NdNi2In (Pmma) was studied in r2SCAN, where its interband imaginary permittivity ε″ at 3 eV equals 11 and its interband imaginary permittivity ε″ at 5 eV equals 6.4.